MAX-phase Ti₂GaC by r²SCAN → shear modulus 119.2 GPa, Young's modulus 283 GPa
Mg2Si2AsP3 (C2) by r²SCAN → shear modulus 36 GPa, Young's modulus 94 GPa